Simulation summary

Crystal	Symmetry	Theory	Shear modulus μ [GPa]	Young's modulus of elasticity [GPa]
Ga2Sc7Te2	Imm2	r²SCAN+rVV10	43	107
Ta3Li2N5	C2/m	r²SCAN	173.9	424
Zn3Mg2SeS4	I-4m2	r²SCAN+rVV10	26	70
RuSb4	C2/m	r²SCAN	49	124